Calculated properties

| Crystal | Symmetry | Case | Functional | Remark | Result |
|---|---|---|---|---|---|
| the gas-phase dissociative ionization e⁻ + ZrCpCl2 → ZrCl2 + Cp⁺ + 2 e⁻ | - | - | CCSD(T)//ωB97X-D3(BJ) | not checked against measurements | 0 K thermochemical threshold energy 13.30 eV |
| amorphous SiO<sub>2</sub> surface at a coverage of 4.1 OH per nm² | - | surface Si atom (bonded to 3 O, and to S of the adsorbate; 1.3 Å below the adsorbate-free surface's top heavy atom) beside adsorbed atomic S, adsorption density 0.69 nm⁻² | HSE06 ΔSCF on r2SCAN+rVV10 geometries | its lab check passed, but had no case like this; one small patch, and a learned potential made the glass; the surface is metastable, as it has a lower form; a bond of the surface opens | Si 2p3/2 core-electron binding energy (CEBE) from the adsorbate-free substrate's vacuum level on a scale anchored to one measured line 108.71 eV; ΔBE(Si 2p3/2) vs. the substrate peak -0.21 eV |
| Be-doped rock-salt MgO (1 Be replacing Mg in 16 formula units) | - | +1% biaxially strained (001) film, Cm structure | r2SCAN+rVV10 | not checked against measurements | average distance from Mg to its bonded neighbors 2.095 angstrom; length of the shortest bond to any magnesium atom 2.025 angstrom; Mg-site ECoN 5.9; largest magnesium shift from the ideal position 0.09 angstrom; average distance from Be to its bonded neighbors 1.664 angstrom; length of the shortest bond to any beryllium atom 1.663 angstrom |
| copper | Fm-3m | F interstitial | LAK + defect scattering theory | another form has nearly the same energy | residual resistivity increase per at.% of defects, dilute limit 4.34 μΩ cm per at.% |
| Nb_Hf point defect in suspended monolayer 1T-HfSe<sub>2</sub> | - | - | dielectric-dependent range-separated hybrid r2SCAN | such values missed their lab check | charge-state transition level (0/+) referenced to the VBM 0.74 eV; donor ionization energy (0/+) 1.31 eV; defect level ε(+1/0) with respect to the vacuum level -5.75 eV; acceptor ionization energy (-/0) 1.28 eV; charge-state transition level (-/0) under the CBM 0.78 eV; defect level ε(0/-1) with respect to the vacuum level -5.21 eV |
| reaction Rh(acac)(cod)* → Rh(cod)* + acac* on Rh(111) | - | acac: acetylacetonate, cod: 1,5-cyclooctadiene | harmonic transition-state theory on optB88-vdW//rev-vdW-DF2 | the same calculation in rev-vdW-DF2 missed its lab check on barriers | log10 of the rate constant of the forward reaction in s⁻¹ at 200 °C 9.9; log10 of the rate constant of the forward reaction in s⁻¹ at 300 °C 10.6; log10 of the rate constant of the forward reaction in s⁻¹ at 400 °C 11.1; lg(k<sub>rev</sub>/s⁻¹) at 300 °C, site-normalised, unit coverages 9.6; log10 of the reaction probability per incident gas molecule at 300 °C 0.0 |
| e + ReO(OH) → O + Re(OH)+ + 2e (dissociative ionization, gas phase) | - | - | CCSD(T)//ωB97X-D3(BJ) | not checked against measurements; a large triples correction | 0 K thermochemical threshold energy 14.46 eV |
| Ti(CH<sub>3</sub>)Cl<sub>3</sub>* + SiH<sub>3</sub>* → Ti(CH<sub>3</sub>)Cl<sub>2</sub>* + SiH<sub>3</sub>Cl* on C54-TiSi<sub>2</sub>(111) (Si termination) | - | - | harmonic transition-state theory on rev-vdW-DF2 | this method missed its lab check on barriers | base-10 logarithm of the per-site forward rate constant in s⁻¹ at 200 °C and unit coverages 1.6; base-10 logarithm of the per-site forward rate constant in s⁻¹ at 300 °C and unit coverages 3.6; base-10 logarithm of the per-site forward rate constant in s⁻¹ at 400 °C and unit coverages 5.0 |
| GeH(OH)<sub>2</sub>-SiH<sub>3</sub> + HO<sub>2</sub>⁻ reaction in aqueous solution (Ge–Si bond oxidation, SiGe cluster model) | - | microsolvated by 3 additional H2O, c(etchant) = 1 mol/L, oxidation in multiple steps | ωB97M-V/C-PCM//B3LYP-D4 | this method missed its lab check; ωB97M-V's barriers for Ge and SiGe are far above those from measured etch rates | largest free energy barrier at 25 °C measured from the reactants or any preceding minimum 23.5 kJ/mol; common logarithm of the transition-state theory (TST) rate per bond per second in 1 molar etchant at 25 °C 8.7 |
| interstitial O<sub>2</sub> in an amorphous In–Ga–Zn oxide with atomic ratio In:Ga:Zn = 3:1:1 | - | sites beside voids, averaged | HSE | a learned potential made the glass; not checked against measurements, and a related check on crystals missed | correlation energy U 0.25 eV |
| a-Si<sub>3</sub>N<sub>4</sub> surface at coverages of 4.3 nm⁻² for NH<sub>2</sub> and 4.3 nm⁻² for NH | - | N atom (in C6H18HfN3; bonded to 2 C and Hf; N-C 1.45 Å, N-Hf 2.07 Å) of the adsorbed product of the step N-H* + Hf(NMe2)4 → N-Hf(NMe2)3* + HNMe2, adsorption density 0.86 nm⁻² | PBEsol ΔSCF on r2SCAN+rVV10 geometries | its lab check passed, but had no case like this; one small patch, and a learned potential made the glass; the surface is metastable, as it has a lower form; the product may have lower forms | N 1s core-electron binding energy (CEBE) from the adsorbate-free substrate's vacuum level on a scale anchored to one measured line 402.06 eV; ΔBE(N 1s) vs. the substrate peak 0.89 eV |
| LiMgPdSn | F-43m | DFT-r2SCAN optimised crystal structure | GGA-PBEsol | - | ρ₀λ product (constant mean free path approximation) 12.0 ×10⁻¹⁶ Ω m² |
| single Cu adatom on the Ru(0001) surface whose outermost layer is one-quarter Mn | - | - | transition-state theory on r2SCAN+rVV10 with PBEsol's prefactor | not checked against measurements; the added element's arrangement is assumed | hop frequency per pathway in the easiest direction at 25 °C 2.2e+06 s⁻¹; hop frequency per pathway in the easiest direction at 100 °C 3.5e+07 s⁻¹; hop frequency per pathway in the easiest direction at 250 °C 8.1e+08 s⁻¹; hop frequency per pathway in the easiest direction at 400 °C 4.7e+09 s⁻¹ |
| elementary step Ti(C<sub>2</sub>H<sub>4</sub>)F<sub>3</sub>* → TiF<sub>3</sub>* + C<sub>2</sub>H<sub>4</sub>* on Al-terminated γ-phase TiAl(110) | - | - | r2SCAN+rVV10//rev-vdW-DF2 | this method puts whole depositions too far uphill; the energy of spin polarization is rev-vdW-DF2's; the slab's lower magnetic state isn't used | reaction energy E<sub>rxn</sub>, non-interacting separate adsorbates 0.74 eV |
| a-TiO<sub>2</sub> with a surface OH coverage of 4.1 per nm² | - | reaction O-[C6H11]* + HfCl4 → O-HfCl3* + [C6H11]Cl at a full inhibitor layer of 3-hexyne (bound by hexyne + H* → C6H11*; 2.7 per nm²), supercell area of 1.46 nm² | optB88-vdW//r2SCAN+rVV10 | not checked against measurements; one patch of a glass that a learned potential made | final-state energy with products adsorbed, relative to reactants at infinite separation -1.05 eV; reaction energy including product desorption, relative to the separated reactants -0.24 eV |
| Al(CH<sub>3</sub>)<sub>2</sub> adsorbed on the Al-terminated (001) face of θ-CuAl<sub>2</sub> after copper preadsorption to 21.9 atoms per nm² | - | A = 1.46 nm² | rev-vdW-DF2 | the surface itself rearranges; the layer rearranges into a lower form than its reference; an adsorbed state may be short-lived; the layer has a lower arrangement that the search missed; the layer is metastable | q<sub>ads</sub> (Bader) 0.56 e; work function change upon adsorption, ΔΦ -0.31 eV; harmonic ν<sub>max</sub> of the adsorbate 3000 cm^-1 |